PBE0-D3(BJ)/SMD//B3LYP-D4 predicts that the aqueous reaction in which F⁻ breaks the Ge-Ge bond of the Ge model cluster Ge(GeH3)(OH)2-GeH3 (6 additional explicit H₂O, etchant at 1 mol L⁻¹, associative reaction path) (remark: this method missed its lab check) has a product-complex free energy at 25 °C, referenced to the free reactants of 43.0 kJ/mol.